Simulation summary

formula & symmetry & case & functional & remark & result & measured \\
\hline
L10 FePt & P4/mmm & double counting: fixed, kelvin: 600 & r²SCAN+DMFT at 600 K with a fixed double counting & - & magnetic ions' share of the states at the poorer edge of the gap by DMFT, taken as 0 if there is no gap or a wide band sets it 0.00 % & - \\
monoclinic arsenic triselenide & P2$_{1}$/c & - & r²SCAN+rVV10 & - & shear modulus 14 GPa; Young's modulus 33 GPa & As2Se3 (amorphous): shear modulus = 8 GPa, Young's modulus = 18.5 GPa \\
triclinic Ca$_{10}$(CO$_{3}$)(PO$_{4}$)$_{6}$ & P1 & - & r²SCAN & - & shear modulus 34 GPa; Young's modulus 91 GPa & - \\
orthorhombic Hf$_{6}$Zr$_{2}$Si$_{7}$S$_{3}$ & Cmcm & - & r²SCAN & - & density 8.33 g/cm³; energy above competing phases 24 meV/atom; cohesive energy 6.16 eV/atom; states at Fermi level 0.25 per eV per atom & - \\
Al2CeLaO6 & R32 & H at an interstitial site & r²SCAN+U & may include the filling of a band & binding energy of one added H atom -3.42 eV & - \\
cubic Sc$_{2}$RuPt & Fm$\bar{3}$m & (211) surface plane & r²SCAN & - & work function 3.49 eV & - \\
monoclinic Sc$_{2}$AlN$_{3}$ & C2/m & - & r²SCAN & - & energy of formation -1.79 eV/atom & - \\
monoclinic Ba$_{4}$Sb$_{2}$Te & Cc & (10$\bar{1}$) surface plane & r²SCAN+rVV10 & perhaps lowered by a distortion & surface energy 0.63 J/m2 & - \\